Simulation summary

With r2SCAN, we obtain for an In atom (with a share of the trapped electrons; neighbours O at 2.10, 2.20, 2.36 and 2.37 Å; nearest metal Ga at 2.64 Å; 2.53 Å from the defect) at interstitial H (charge -1; as a hydroxyl; nearest metals Zn at 2.4 Å, Zn at 2.4 Å, In at 2.5 Å, Ga at 2.6 Å and In at 2.6 Å) in InGaZnO4 (amorphous, quench rate = 270 K/ps) (remark: such values missed their lab check, which had only other elements; a learned potential made the glass; metals trap two of the electrons, and in HSE06 such forms are almost never as stable as charge +1) a quadrupole coupling C_Q of ¹¹⁵In of -383 MHz and a field-gradient asymmetry η of 0.36.